Calculated properties

The reaction Zn* + F* + HBr(g) → ZnBr* + HF(g) at the added Zn atom (originally bonded to 5 F) on ZnF2(110) plus one ZnF2 unit (1.65 nm^2 surface supercell) was studied in ωB97M-V//r2SCAN+rVV10 (remark: not checked against measurements), where its reaction energy of the ligand's uptake equals -0.58 eV.
The reaction Co* + Hacnac(g) → Co(acnac)* + H* (on O) (acnac = 4-iminopent-2-en-2-olate) at a top Co atom (originally bonded to 5 O) on clean CoO(100) surface (1.42 nm^2 surface supercell) was studied in RPBE//r2SCAN+rVV10 (remark: not checked against measurements; another spin state is close in energy), where its reaction energy of the ligand's uptake equals 0.18 eV.
Within ωB97M-V//r2SCAN+rVV10, the reaction La(SCH3)* + Cl* + CH3SH(g) → La(SCH3)2* + HCl(g) at a top La atom (originally bonded to 8 Cl) on LaCl3(10-10) surface (1.96 nm^2 surface supercell) (remark: not checked against measurements) is found to have a reaction energy of the ligand's uptake of 0.47 eV.
Within r2SCAN+rVV10, the reaction Y* + F* + CH3OH(g) → Y(OCH3)* + HF(g) at a top Y atom (originally bonded to 3 O and 3 F) on fluorinated bixbyite Y2O3(111) with 3.1 F/nm² (1.94 nm^2 surface supercell) (remark: not checked against measurements) is found to have a reaction energy of the ligand's uptake of 0.56 eV.
The reaction Co(hfac)* + Cl* + Hhfac(g) → Co(hfac)2* + HCl(g) at the added Co atom (originally bonded to 4 Cl) on CoCl2(10-14) plus one CoCl2 unit (1.49 nm^2 surface supercell) was studied in HSE06-D3(BJ)//r2SCAN+rVV10 (remark: not checked against measurements), where its reaction energy of the ligand's uptake equals 0.11 eV.
Within ωB97M-V//r2SCAN+rVV10, the reaction Sn* + F* + NH3(g) → Sn(NH2)* + HF(g) at a top Sn atom (originally bonded to 6 F) on SnF4(001) surface (1.65 nm^2 surface supercell) (remark: not checked against measurements) is found to have a reaction energy of the ligand's uptake of 0.02 eV.
Within ωB97M-V//r2SCAN+rVV10, the reaction Hf(acac)3* + F* + Hacac(g) → Hf(acac)4* + HF(g) at a top Hf atom (originally bonded to 6 F) on amorphous-state HfOF2 (1.39 nm^2 surface supercell) (remark: not checked against measurements; a state may be metastable; crowded by its periodic images; one site of one small amorphous model) is found to have a reaction energy of the ligand's uptake of 0.63 eV.
The reaction Zr(dmae)* + F* + Hdmae(g) → Zr(dmae)2* + HF(g) (dmae = 2-dimethylaminoethoxide) at the added Zr atom (originally bonded to 6 F) on β-ZrF4(100) carrying one extra ZrF4 formula unit (1.54 nm^2 surface supercell) was studied in r2SCAN+rVV10 (remark: not checked against measurements), where its reaction energy of the ligand's uptake equals -0.65 eV.
The reaction Cu(NH2)* + Cl* + NH3(g) → Cu(NH2)2* + HCl(g) at a top Cu atom (originally bonded to 4 Cl) on CuCl2(001) surface (1.67 nm^2 surface supercell) was studied in HSE06-D3(BJ)//r2SCAN+rVV10 (remark: not checked against measurements; a lower magnetic state may exist; another spin state is close in energy; its electronic state is in doubt), where its reaction energy of the ligand's uptake equals 0.89 eV.
Within ωB97M-V//r2SCAN+rVV10, the reaction Cr* + CH3COOH(g) → Cr(CH3COO)* + H* (on O) at a top Cr atom (originally bonded to 5 O) on clean Cr2O3(01-12) surface (1.32 nm^2 surface supercell) (remark: not checked against measurements) is found to have a reaction energy of the ligand's uptake of -2.86 eV.
Within rev-vdW-DF2//r2SCAN+rVV10, the reaction In(OH)2* + F* + H2O(g) → In(OH)3* + HF(g) at a top In atom (originally bonded to 6 F) on InF3(01-12) surface (1.17 nm^2 surface supercell) (remark: not checked against measurements) is found to have a reaction energy of the ligand's uptake of 0.05 eV.
Within rev-vdW-DF2//r2SCAN+rVV10, the reaction Cd* + F* + Hacac(g) → Cd(acac)* + HF(g) at a top Cd atom (originally bonded to 7 F) on CdF2(111) (1.50 nm² cell) (remark: not checked against measurements) is found to have a reaction energy of the ligand's uptake of 0.18 eV.
The reaction Al* + en(g) → Al(en)* (en = ethylenediamine) at a top Al atom (originally bonded to 6 F) on sixfold-coordinated site on the α-AlF3 (01-12) surface (1.92 nm^2 surface supercell) was studied in rev-vdW-DF2//r2SCAN+rVV10 (remark: not checked against measurements), where its reaction energy of the ligand's uptake equals -3.64 eV.
The reaction Cr(acac)2* + F* + Sn(acac)2(g) → Cr(acac)3* + SnF(acac)(g) at a top Cr atom (originally bonded to 5 F) on 5-coordinated surface site of CrF3 (01-12) (1.27 nm^2 surface supercell) was studied in rev-vdW-DF2//r2SCAN+rVV10 (remark: not checked against measurements; a state may be metastable; crowded by its periodic images; its electronic state is in doubt), where its reaction energy of the ligand's uptake equals 1.38 eV.
Within ωB97M-V//r2SCAN+rVV10, the reaction Ga* + F* + Ga(NMe2)3(g) → Ga(NMe2)* + GaF(NMe2)2(g) at the added Ga atom (originally bonded to 6 F) on GaF3(01-12) plus one GaF3 unit (2.01 nm^2 surface supercell) (remark: not checked against measurements; a state may be metastable) is found to have a reaction energy of the ligand's uptake of -1.12 eV.
The reaction Si* + F* + NH3(g) → Si(NH2)* + HF(g) at a top Si atom (originally bonded to 3 N and 1 F) on (0001) surface of β-Si3N4 covered with 6.0 F/nm² and 6.0 NH/nm² (1.50 nm^2 surface supercell) was studied in HSE06-D3(BJ)//r2SCAN+rVV10 (remark: not checked against measurements), where its reaction energy of the ligand's uptake equals 0.82 eV.